Simulation summary

LaAgZnGa2 [I-4m2] was studied in MACE-MPA-0 (machine-learned potential), where its bulk elastic modulus equals 70 GPa.
Within PET-MAD-S 1.6 (machine-learned potential), Mg2ZnBi2 [P3m1, no. 156] is found to have a bulk elastic modulus of 45 GPa.
MgPdNiIn [F-43m, no. 216] was studied in SevenNet-l3i5 (machine-learned potential), where its bulk elastic modulus equals 114 GPa.
Sc3Ru2Cd [P4/mmm, no. 123] was studied in SG4, where its bulk elastic modulus equals 110 GPa.
Within DFT-PBEsol, AlNbO4 [Pnc2, no. 30] is found to have a bulk elastic modulus of 200 GPa.
Within MACE-MPA-0 (machine-learned potential), Ni6InSn [P-6m2, no. 187] is found to have a bulk elastic modulus of 158 GPa.
ZnNi2AuN [P4/mmm, no. 123] was studied in DFT-PBEsol, where its bulk elastic modulus equals 196 GPa.
Within DFT-r2SCAN, Ca2Au2AsP [P3m1, no. 156] (remark: doubtful) is found to have a bulk elastic modulus of 73 GPa.
Within DFT-PBEsol, Nb2Ir3Pt3 [Fmmm] is found to have a bulk elastic modulus of 313 GPa.
Mn5Si [R32, no. 155] was studied in DFT-r2SCAN (remark: doubtful), where its bulk elastic modulus equals 103 GPa.
Within SevenNet-l3i5 (machine-learned potential), SrCo3O4 [P4/mmm] is found to have a bulk elastic modulus of 94 GPa.
Within DFT-PBEsol, NaScGeO4 [I-4, no. 82] is found to have a bulk elastic modulus of 40 GPa.